PET-OMat-S (machine-learned potential) run on W2AlN (P6_3/mmc) finished: VRH shear modulus G = 110.8 GPa, VRH-averaged elastic modulus E = 288.4 GPa, elastic constant C11 = 400.1 GPa, elastic constant C12 = 223.8 GPa, elastic constant C13 = 116.4 GPa, elastic constant C33 = 470.0 GPa
MACE-MPA-0 (machine-learned potential) run on KCeTiO4 (P4/nmm) (remark: without LO-TO splitting) finished: maximum zone-center phonon frequency (no LO-TO splitting) = 832 cm-1
DFT-PBEsol run on InNbCS (R3m) finished: conduction-band effective mass = 0.57 m0
DFT-PBE run on CdZnSnO4 (Pmma), -1.6% biaxial strain parallel to (001) finished: strain energy per atom = 4.079 meV per atom, average in-plane stress (tensile positive) = -2.960 GPa
BLYP run on Pt2PdNiSi4 (Pm), [100]–[010] shear strain: +2.4% finished: electronic DOS in a window of about ±0.2 eV centered on the Fermi energy = 0.307 states/eV per atom, strain energy per atom = 1.332 meV per atom, shearing stress (τ) = 1.123 GPa
DFT-PBEsol run on CoN (F-43m) finished: electronic DOS in a window of about ±0.2 eV centered on the Fermi energy = 0.709 states/eV per atom, average band velocity magnitude at EF = 5.063 10⁵ m/s, VRH shear modulus G = 54.62 GPa, VRH-averaged elastic modulus E = 153.8 GPa, elastic constant C11 = 331.1 GPa, elastic constant C12 = 253.2 GPa
DFT-PBEsol run on ScPb2NbO6 (Pmm2), -2% biaxial strain parallel to (010) finished: volume = 13.3 Å3/atom
DFT (r2SCAN) run on ordered Ge1.5Si1.5N4 (Pm), (001) in-plane biaxial strain of +1.6%, no out-of-plane cell relaxation (remark: doubtful) finished: strain energy per atom = 8.875 meV per atom